Compound; Symmetry; Case; Functional; Remark; Result
Co2YLa; C2; substitutional Zn on the Co site (ZnCo) (site 1 of 2), sublattice concentration 1/14; PBEsol; doubtful: it relaxed to a cell whose proportions differ from the given one's by over 8%; DOS near EF (about ±0.4 eV) 1.088 states/eV per atom
ordered Zr0.5Ti0.5Zn2; F-43m; substitutional In on the Zn site (InZn), sublattice concentration 1/16; LDA; -; "DOS near EF (about ±0.4 eV) 0.913 states/eV per atom; spin polarization near EF -7.96 %; total spin moment ms of the cell 5.755 Bohr magnetons; maximum spin magnetic moment on a single atom 0.899 Bohr magnetons"
Sn4IrLi; Fmmm; -; PBEsol; -; DOS near EF (about ±0.4 eV) 0.239 states/eV per atom
AgSrBa2; Pnma; -; HSE06; -; DOS near EF (about ±0.4 eV) 1.018 states/eV per atom
ordered Zr0.5Ti0.5Sb; P21; -; r2SCAN; -; DOS near EF (about ±0.4 eV) 0.518 states/eV per atom
SnPd5P; P4/mmm; substitutional In on the Sn site (InSn), sublattice concentration 1/4; r2SCAN+SOC; -; DOS near EF (about ±0.4 eV) 0.345 states/eV per atom
ordered Sn0.5Ge0.5; R3m; substitutional Ga on the Sn site (GaSn) (site 1 of 4), sublattice concentration 1/16; r2SCAN; -; DOS near EF (about ±0.4 eV) 0.133 states/eV per atom
CoMnNbHf; F-43m; neutral O interstitial defect (O_i), 32-atom host supercell; r2SCAN; -; "DOS near EF (about ±0.4 eV) 0.514 states/eV per atom; spin polarization near EF 44.05 %; total spin moment ms of the cell 9.065 Bohr magnetons; maximum spin magnetic moment on a single atom 1.350 Bohr magnetons"